Computed values

| crystal | symmetry | case | theory | remark | CBM effective mass [m₀] |
|---|---|---|---|---|---|
| orthorhombic BiGaS₂Te | Imm2, no. 44 | - | mBJ | doubtful | 1.06 |
| monoclinic AgHgAsS₃ | Cc, no. 9 | -0.5% biaxial strain in the (001) plane | PBE | - | 0.56 |